1. orthorhombic NaGaCl$_{4}$ (P2$_{1}$2$_{1}$2$_{1}$): r²SCAN+rVV10 number of electrons in occupied 4s states per Ga atom 0.8, centroid of the occupied Ga 4s PDOS (E$_{VBM}$ = 0) -7.44 eV, number of electrons in occupied 4p states per Ga atom 1.5, number of electrons in occupied 3p states per Cl atom 5.5, centroid of the occupied Cl 3p PDOS (E$_{VBM}$ = 0) -1.28 eV
2. Cs3UBr2Cl6 (C2/m, monoclinic): r²SCAN+U magnetic moment at the U site 1.13 μ_B
3. CaPt2Sn (P63/mmc): r²SCAN electronic density of states N(E$_{F}$) with SO coupling 0.52 per eV per atom
4. C14 TaMn$_{2}$: r²SCAN Drude plasma frequency 2.07 eV, rms band velocity at the Fermi level 1.71 ×10⁵ m/s, figure of merit ρ$_{0λ}$ 21.7 ×10⁻¹⁶ Ω m², minimum unscreened plasma frequency 1.83 eV, largest principal plasma frequency 2.47 eV, best-axis ρλ 15.5 ×10⁻¹⁶ Ω m²
5. triclinic Na$_{2}$Se$_{2}$O$_{7}$ (P$\bar{1}$): r²SCAN shifted to the HSE06 gap n$_{∞}$ 1.67, ε$_{∞}$ 2.79, refractive index n (λ = 589 nm) 1.69, long-wavelength Δn 0.022, birefringence at 589 nm 0.021, Abbe no. 45
6. tetragonal V$_{2}$MnIr$_{2}$CuAl$_{2}$ (P$\bar{4}$m2): r²SCAN ρλ figure of merit along the worst transport axis 34.0 ×10⁻¹⁶ Ω m²
7. C24H16F4N2O4 (P-1): HSE06 calculated bandgap 4.06 eV
8. triclinic C$_{14}$H$_{11}$CrNO$_{2}$ (P$\bar{1}$): HSE06 calculated bandgap 2.77 eV
9. Sr3InSn3 (C2/m): r²SCAN modulus of rigidity (G) 18.7 GPa, modulus of elasticity 47.9 GPa, Poisson's ratio 0.28, volumetric mass density 5.27 g/cm3, bulk modulus (K) 36.6 GPa, universal anisotropy factor A$_{U}$ 1.0
10. CeZnGeO (P4/nmm): r²SCAN bare intraband plasma frequency ħω_p 1.17 eV, smallest principal Drude plasma energy ħω_p 0.39 eV, energy of the lowest-lying plasmon 14.34 eV, plasmonic quality factor −ε$_{1}$/ε$_{2}$ at 633 nm 0.31, absorptance averaged over the solar spectrum in the opaque limit 50 %, daylight transmittance of a 10 nm film 47 %
11. Sc4AuCSb (Cmcm): r²SCAN Im ε$_{inter}$ at ħω = 3 eV 12, Im ε$_{inter}$ at ħω = 5 eV 8.5
12. rhombohedral Sc$_{3}$N$_{2}$ (R$\bar{3}$m): r²SCAN hyperbolic spectral bandwidth Δ(ħω) 0.02 eV, interband ε$_{2}$ averaged over 800–2500 nm 19